Computed values

## TlBS2 [R-3m]
r2SCAN results
square root of the c-axis mean-square displacement (MSD) of Tl at 298 K: 0.194 Å
Tl RMS displacement ⊥ c at 298 K: 0.163 Å
square root of the c-axis mean-square displacement (MSD) of B at 298 K: 0.121 Å
B RMS displacement ⊥ c at 298 K: 0.111 Å
square root of the c-axis mean-square displacement (MSD) of S at 298 K: 0.125 Å
S RMS displacement ⊥ c at 298 K: 0.117 Å

## Fe5O8 [C2/m], at 600 K
r2SCAN+U results
median mean free path (MFP) of heat-conducting phonons: 11 nm
median v_g (heat carriers): 3.4 km s⁻¹
median phonon scattering time for heat-carrying modes: 2.7 ps

## ScNbS4 [C2/m], conduction electrons
r2SCAN with spin–orbit coupling results
remark: The undoped crystal's own electrons and holes change the coefficient by 10 μV/K or more up to 10¹⁹ per cm³ at 300 K, up to 10²⁰ at 600 K and up to 10²⁰ at 900 K, and the second set's often at heavier doping and lower temperature too. Those values hang on the gap, and on giving electrons and holes the same relaxation time. r2SCAN usually makes a gap too narrow. HSE06 gives these bands a gap of 0.32 eV
thermoelectric power (TEP) at 900 K with doping of 1e+18 per cubic centimetre: -13 uV/K
thermoelectric power (TEP) at 900 K with doping of 1e+19 per cubic centimetre: -18 uV/K
thermoelectric power (TEP) at 900 K with doping of 1e+20 per cubic centimetre: -60 uV/K
thermoelectric power (TEP) at 900 K with doping of 1e+21 per cubic centimetre: -85 uV/K

## Mg2BN2Br [C2/c], conduction electrons
HSE06 with spin–orbit coupling results
thermoelectric power (TEP) at 600 K with doping of 1e+18 per cubic centimetre: -447 uV/K
thermoelectric power (TEP) at 600 K with doping of 1e+19 per cubic centimetre: -253 uV/K
thermoelectric power (TEP) at 600 K with doping of 1e+20 per cubic centimetre: -93 uV/K

## Ca2Ti2SnO8 [C2/m], conduction electrons
r2SCAN with spin–orbit coupling results
thermoelectric power (TEP) at 300 K with doping of 1e+18 per cubic centimetre: -694 uV/K
thermoelectric power (TEP) at 300 K with doping of 1e+19 per cubic centimetre: -496 uV/K
thermoelectric power (TEP) at 300 K with doping of 1e+20 per cubic centimetre: -300 uV/K
thermoelectric power (TEP) at 300 K with doping of 1e+21 per cubic centimetre: -118 uV/K

## NaHoSe2 [R-3m], at 600 K
r2SCAN+rVV10 results
κ_L,a: 2.3 W m-1 K-1
lattice thermal conductivity along [010]: 2.3 W m-1 K-1
lattice thermal conductivity κ_l in the c direction: 0.84 W m-1 K-1

## ScInS2 [R3m]
r2SCAN with spin–orbit coupling results
remark: The undoped crystal's own electrons and holes change the coefficient by 10 μV/K or more up to 10¹⁸ per cm³ at 600 K and up to 10¹⁹ at 900 K, and the second set's often at heavier doping and lower temperature too. Those values hang on the gap, and on giving electrons and holes the same relaxation time. r2SCAN usually makes a gap too narrow. HSE06 gives these bands a gap of 0.88 eV
intrinsic carrier concentration at 300 K: 8.7e+14 cm^-3
intrinsic carrier concentration at 600 K: 3.7e+17 cm^-3
intrinsic carrier concentration at 900 K: 4e+18 cm^-3

## NbO2 [I41/a]
r2SCAN results
square root of the c-axis mean-square displacement (MSD) of Nb at 298 K: 0.057 Å
Nb RMS displacement ⊥ c at 298 K: 0.058 Å
square root of the c-axis mean-square displacement (MSD) of O at 298 K: 0.074 Å
O RMS displacement ⊥ c at 298 K: 0.080 Å

## cubic Ca3AsN, conduction electrons
r2SCAN with spin–orbit coupling results
remark: The undoped crystal's own electrons and holes change the coefficient by 10 μV/K or more up to 10¹⁸ per cm³ at 900 K, and the second set's often at heavier doping and lower temperature too. Those values hang on the gap, and on giving electrons and holes the same relaxation time. r2SCAN usually makes a gap too narrow. HSE06 gives these bands a gap of 1.44 eV
thermoelectric power (TEP) at 600 K with doping of 1e+18 per cubic centimetre: -530 uV/K
thermoelectric power (TEP) at 600 K with doping of 1e+19 per cubic centimetre: -334 uV/K
thermoelectric power (TEP) at 600 K with doping of 1e+20 per cubic centimetre: -154 uV/K
thermoelectric power (TEP) at 600 K with doping of 1e+21 per cubic centimetre: -48 uV/K

## C12H16Br2N2Na2O7S2 [C2], holes
r2SCAN with spin–orbit coupling results
remark: The holes are so heavy that they may hop rather than move in bands, which the calculation assumes
highest power factor normalised by the relaxation time at 300 K: 1.8 ×10¹⁰ W/(m K² s)
highest power factor normalised by the relaxation time at 600 K: 1.0 ×10¹⁰ W/(m K² s)
highest power factor normalised by the relaxation time at 900 K: 0.71 ×10¹⁰ W/(m K² s)

## Ta2O5 [Cm], at 300 K
r2SCAN results
50% quantile of the κ_L-weighted phonon frequency distribution: 56 cm⁻¹
90% quantile of the κ_L-weighted phonon frequency distribution: 257 cm⁻¹

## ilmenite-type MgSnO3 [R-3]
r2SCAN results
maximum phonon frequency: 693 cm⁻¹
maximum ω_LO(Γ): 693 cm⁻¹
first moment of the normalized phonon density of states: 382 cm⁻¹
Debye temperature from the first moment of the phonon density of states: 733 K
widest phononic band gap: 0 cm⁻¹
vibrational zero-point energy: 71.1 meV atom⁻¹

## BaMoF5 [C2/c]
r2SCAN+U and HSE06 results
ε_inf: 2.15
ionic dielectric constant: 3.27
refractive index n: 1.47
Δn: 0.013
reflectance R (hν < E_g): 0.036
electronic polarizability: 9.08 Å³ per formula unit

## ZnCrO4 [Cmcm], conduction electrons
HSE06 with spin–orbit coupling results
thermoelectric power (TEP) at 300 K with doping of 1e+18 per cubic centimetre: -620 uV/K
thermoelectric power (TEP) at 300 K with doping of 1e+19 per cubic centimetre: -423 uV/K
thermoelectric power (TEP) at 300 K with doping of 1e+20 per cubic centimetre: -233 uV/K
thermoelectric power (TEP) at 300 K with doping of 1e+21 per cubic centimetre: -99 uV/K

## diamond-cubic Ge [Fd-3m]
r2SCAN results
ε_inf: 17.5
ionic dielectric constant: 0.00
refractive index n: 4.18
Δn: 0.000
reflectance R (hν < E_g): 0.377
electronic polarizability: 4.61 Å³ per formula unit
experimental value: electronic permittivity = 16 (diamond, 298 K), refractive index = 4.1 (infrared)

## MnPt2 [I41/amd]
r2SCAN results
mean phonon frequency ⟨ω⟩ for Mn atoms: 189 cm⁻¹
mean phonon frequency ⟨ω⟩ for Pt atoms: 120 cm⁻¹

## Zr5CSb3 [P63/mcm]
PBEsol with spin–orbit coupling results
electron-phonon resistivity at 300 K: 140.0 uOhm cm

## SrGa2P2 [R-3m]
r2SCAN with spin–orbit coupling results
remark: The undoped crystal's own electrons and holes change the coefficient by 10 μV/K or more up to 10¹⁸ per cm³ at 600 K and up to 10¹⁹ at 900 K, and the second set's often at heavier doping and lower temperature too. Those values hang on the gap, and on giving electrons and holes the same relaxation time. r2SCAN usually makes a gap too narrow. HSE06 gives these bands a gap of 0.56 eV
undoped conductivity σ along lattice vector a divided by scattering time τ at 300 K: 0.0058 ×10¹⁸ per Ω m s
undoped conductivity σ along lattice vector a divided by scattering time τ at 600 K: 0.27 ×10¹⁸ per Ω m s
undoped conductivity σ along lattice vector a divided by scattering time τ at 900 K: 1.2 ×10¹⁸ per Ω m s
c-axis electrical conductivity per relaxation time σ/τ of the undoped material at 300 K: 0.011 ×10¹⁸ per Ω m s
c-axis electrical conductivity per relaxation time σ/τ of the undoped material at 600 K: 0.49 ×10¹⁸ per Ω m s
c-axis electrical conductivity per relaxation time σ/τ of the undoped material at 900 K: 2.0 ×10¹⁸ per Ω m s

## Al5C3N [P63/mmc]
r2SCAN results
ε_s: 17.4

## La4VOSe6 [P63mc]
r2SCAN results
square root of the c-axis mean-square displacement (MSD) of La at 298 K: 0.095 Å
La RMS displacement ⊥ c at 298 K: 0.121 Å
square root of the c-axis mean-square displacement (MSD) of V at 298 K: 0.088 Å
V RMS displacement ⊥ c at 298 K: 0.091 Å
square root of the c-axis mean-square displacement (MSD) of O at 298 K: 0.093 Å
O RMS displacement ⊥ c at 298 K: 0.092 Å

## Mn2Ga5 [P4/mbm], at 300 K
r2SCAN results
median mean free path (MFP) of heat-conducting phonons: 8.6 nm
median v_g (heat carriers): 2.0 km s⁻¹
median phonon scattering time for heat-carrying modes: 4.2 ps

## MoSiP3O11 [R-3c]
r2SCAN+U and HSE06 results
strongest IR peak position: 973 cm⁻¹
I_IR of the strongest band: 2638 km/mol
total integrated IR intensity: 13700 km/mol
largest ω_LO among the polar modes: 1308 cm⁻¹

## LiNbF6 [R-3]
r2SCAN results
c_v at 298 K: 0.758 kJ/(kg K)

## NH4NaPO3F·H2O [Pc]
r2SCAN+rVV10 and r2SCAN results
maximum thickness-shear electromechanical coupling coefficient k²: 3.3 %
thin-film piezo coefficient e31f (max.): 0.24 C/m2
maximum piezoelectric energy-harvesting figure of merit (FOM): 1.2 GPa

## Co2MnSe4 [C2/m], at 300 K
r2SCAN results
median heat-carrier speed in the least thermally conductive direction: 1.1 km s⁻¹
median phonon lifetime (heat-carrying modes, minimum-κ direction): 6.7 ps

## La3YFe4O12 [Pm], at 600 K
r2SCAN+U results
lattice contribution to the thermal conductivity along a within one grain of size 100 nm: 2.1 W m-1 K-1
lattice thermal conductivity along the b axis within a single 100 nm grain: 2.1 W m-1 K-1
grain-interior phonon thermal conductivity parallel to c at 100 nm grain size: 1.9 W m-1 K-1

## KBePO4 [Pna21]
r2SCAN results
refractive index n_a (E ∥ a): 1.549
refractive index n_b (E ∥ b): 1.547
refractive index for polarisation parallel to the c-axis: 1.553

## Tb(SeO3)Cl [Pnma]
r2SCAN results
rms displacement of Cl along the a axis at 298 K: 0.130 Å
rms displacement u_rms of Cl along [010] at T = 298 K: 0.195 Å
square root of the c-axis mean-square displacement (MSD) of Cl at 298 K: 0.122 Å
rms displacement of O along the a axis at 298 K: 0.139 Å
rms displacement u_rms of O along [010] at T = 298 K: 0.113 Å
square root of the c-axis mean-square displacement (MSD) of O at 298 K: 0.127 Å

## HfZr2Ni3PdAs4 [Pm], valence-band holes
HSE06 with spin–orbit coupling results
thermoelectric power (TEP) at 900 K with doping of 1e+18 per cubic centimetre: 0 uV/K
thermoelectric power (TEP) at 900 K with doping of 1e+19 per cubic centimetre: 0 uV/K
thermoelectric power (TEP) at 900 K with doping of 1e+20 per cubic centimetre: 4 uV/K
thermoelectric power (TEP) at 900 K with doping of 1e+21 per cubic centimetre: 20 uV/K

## plumboselite (Pb3O2(SeO3))
r2SCAN and r2SCAN+rVV10 results
ε_inf: 5.04
ionic dielectric constant: 14.5
refractive index n: 2.24
Δn: 0.072
reflectance R (hν < E_g): 0.147
electronic polarizability: 22.0 Å³ per formula unit

## La2YB10O19 [C2]
PBEsol results
strongest IR peak position: 947 cm⁻¹
I_IR of the strongest band: 3957 km/mol
total integrated IR intensity: 31341 km/mol
largest ω_LO among the polar modes: 1472 cm⁻¹

## Sr5SeS4 [C2/m]
r2SCAN+rVV10 results
mean phonon frequency ⟨ω⟩ for Sr atoms: 122 cm⁻¹
mean phonon frequency ⟨ω⟩ for Se atoms: 131 cm⁻¹
mean phonon frequency ⟨ω⟩ for S atoms: 200 cm⁻¹